DFT results

CaF₂ (space group Fm3̄m, no. 225), fluorite-type structure, in shear on (001) along [110], other stresses relaxed / r2SCAN meta-GGA / interatomic distance of the most elongated Ca-F neighbor pair at 0% applied shear strain 2.353 Å / interatomic distance of the most elongated Ca-F neighbor pair at 1.4% applied shear strain 2.365 Å / interatomic distance of the most elongated Ca-F neighbor pair at 3.5% applied shear strain 2.383 Å / interatomic distance of the most elongated Ca-F neighbor pair at 7% applied shear strain 2.417 Å / interatomic distance of the most elongated Ca-F neighbor pair at 10.5% applied shear strain 2.454 Å / interatomic distance of the most elongated Ca-F neighbor pair at 14% applied shear strain 2.496 Å